Calculations on GaTi2V2Se8 (Imm2, orthorhombic) with r2SCAN yield an E(VB) − E(VB−1) in the spin channel of the valence-band maximum of 0.17 eV.